First-principles data

We ran HSE on Hf on Al's site next to Si on Al's site in alpha-Al2O3 (space group R-3c) and found that its ε(+2/0) − E_v is 5.47 eV, its E_c − ε(+2/0) is 2.64 eV, its ε(0/−2) − E_v is 7.38 eV and its E_c − ε(0/−2) is 0.73 eV.